DFT results

3C-SiC, B–Al complex (BSi–AlSi), minimum-energy configuration at every charge state by r2SCAN meta-GGA (remark: not checked against measurements) => relaxation volume (charge 0) -1.6 Å³, slope of the formation energy with tensile biaxial strain in the (001) plane (charge 0, minimum over orientations) 17 meV/%, slope of the formation energy with tensile biaxial strain in the (001) plane (charge 0, maximum over orientations) 59 meV/%, slope of the formation energy with tensile strain under uniaxial stress along [110] (charge 0, minimum over orientations) 5 meV/%, slope of the formation energy with tensile strain under uniaxial stress along [110] (charge 0, maximum over orientations) 58 meV/%
EtSH adsorbed on bare amorphous Al2O3, coverage 0.90 per nm², reacted: split into C2H5S (on Al) and H (on O), 1 S-H bond opened by RPBE-D3//r2SCAN+rVV10 (remark: not checked against measurements; one small patch, and a learned potential made the glass; other products may be lower) => reactive adsorption energy from the gas (negative if exothermic) -1.65 eV
α-Ga₂O₃, Ag at an interstitial site (Agᵢ) by HSE06 + a hydrogenic model with r2SCAN's band mass (remark: a lower state may be missing; less sure for a partly filled d or f shell; the host's gap may be too narrow; this method missed its lab check) => transition level above valence band (+1/0) 4.62 eV, transition level below conduction band (+1/0) 0.02 eV
low-density amorphous InGaZnO₄ (5.53 g/cm³), O atom (neighbours Ga at 1.87 Å (which has 4 O), In at 2.02 Å (5 O), In at 2.14 Å (5 O)), quenched structure 5 without defects, reorganized into a lower-energy form, spectrum broadened by 1 eV, energy scale aligned using the measured ZnO peak by LAK with a full core hole on r2SCAN geometries (remark: not checked against measurements; a learned potential made the glass) => peak cross-section of the O K-edge absorption (1st of 4 peaks) 0.83 Mb, peak cross-section of the O K-edge absorption (2nd of 4 peaks) 0.89 Mb, peak cross-section of the O K-edge absorption (3rd of 4 peaks) 0.81 Mb, peak cross-section of the O K-edge absorption (4th of 4 peaks) 0.40 Mb
bixbyite In2O3 [Ia-3], Ga on In's site next to W on In's site, charge +3, on the In site with 6 O at 2.13 to 2.23 Å, atom: W with 6 O at 1.85 to 2.11 Å, part of the defect by r2SCAN ΔSCF (remark: such values missed their lab check, which had only other elements) => core-level W 4f binding-energy shift (relative to W on In's site at charge +3) -0.11 eV, initial-state part of the W 4f shift (relative to W on In's site at charge +3) -0.12 eV, final-state (screening) part of the W 4f shift (relative to W on In's site at charge +3) 0.01 eV
NbAl3 [I4/mmm], Mn migration by the vacancy mechanism, on Al's site, paired with a vacancy of Al by PBEsol on r2SCAN geometries (remark: the same calculation in r2SCAN missed its lab check) => activation energy of diffusion at a fixed vacancy concentration 1.30 eV
GaN (P63mc) with Ti on 2.78% of the Ga sites (1.2×10²¹ cm⁻³), periodic array of neutral dopants, at the undoped r2SCAN lattice, site symmetry m, no spin-orbit coupling by HSE06 on r2SCAN geometries (remark: not checked against measurements; another form is close in energy, and other methods may prefer it) => shift of the valence band edge on doping (aligned at the host's cores) -0.062 eV, spectral weight kept by the valence band edge 95 %, share of the valence band edge on Ti 0.7 %, spin splitting of the valence band edge (minority minus majority) 0.004 eV, shift of the conduction band edge on doping (aligned at the host's cores) 0.053 eV, spectral weight kept by the conduction band edge 98 %
ferroelectric orthorhombic HfO₂, Si–C complex (SiHf–CO), charge -1, spin 1/2, on the O site with 4 Hf at a mean 2.18 Å, about C1 symmetry, nucleus: Si with 3 O at 1.68 to 1.74 Å and 1 C at 1.86 Å, part of the defect, 1.86 Å from the atom with the most spin by DD-PBE0 on HSE06 geometries (remark: this charge is never the stable one; the electron may be partly the host's own; the isotropic part lacks core polarization) => isotropic ²⁹Si hyperfine coupling a 43.2 MHz, axial ²⁹Si hyperfine coupling b (A∥ = a + 2b) -1.07 MHz